SrMgMn(PO4)2 in P-1
functional: harmonic phonons (r²SCAN+U, with PBEsol+U's Born charges)
minimum Γ-point optical phonon frequency using r2SCAN with a Hubbard U correction (imaginary modes negative): 54 cm^-1
highest zone-centre mode frequency from r²SCAN+U, neglecting LO–TO splitting: 1148 cm^-1
minimum phonon frequency over cell-doubling q-points calculated with r2SCAN+U (negative values indicate imaginary modes): 19 cm^-1
lowest phonon frequency ω_min in r2SCAN+U (negative if imaginary, otherwise set to 0): 0 cm^-1
upper limit of the r²SCAN+U phonon spectrum: 1162 cm^-1
average phonon frequency (r2SCAN+U): 454 cm^-1